Computed values

[r²SCAN+rVV10] Rb2Cd2PdCl8 (C2/m): effective mass of electrons = 3.30 mₑ
[r2SCAN meta-GGA] Bi2MgSnO6 (P21/c): effective mass of electrons = 0.76 mₑ
[r2SCAN meta-GGA] Mg3SeO6 (R-3): effective mass of electrons = 0.58 mₑ
[r2SCAN meta-GGA] Nd(SeO3)Cl (Pnma): effective mass of electrons = 2.70 mₑ
[r²SCAN+rVV10] C11H14ClNO2 (P21): effective mass of electrons = 6.60 mₑ
[r2SCAN meta-GGA] Cs2NiH4 (I4/mmm): effective mass of electrons = 0.58 mₑ
[r²SCAN+rVV10] FrNa2SbS4 (I-42m): effective mass of electrons = 1.00 mₑ
[r²SCAN+rVV10] Fr2AgScBr6 (Fm-3m): effective mass of electrons = 6.10 mₑ